Formula	Symmetry	System	Theory	Remark	Result
tetragonal Nb3Co2Cu	P4/mmm, #123	-	HSE12s	-	computed VBM–CBM gap 0.0 eV
LuRh2 Laves phase	-	Ni replacing Rh, 1 out of 16	r2SCAN	-	density of states within about 0.4 eV of the Fermi energy 0.693 states/eV per atom
LiIrBi2O6	R3	Sb substituting for Bi (site 2 of 2), 1 in 6	HSE06	-	density of states within about 0.4 eV of the Fermi energy 0.208 states/eV per atom
HfAu4Ga	Cmmm	(100) surface, 9.8 Å film	r²SCAN+SOC	doubtful: it includes the strain energy of another functional's geometry	surface energy σ 1.1 J/m^2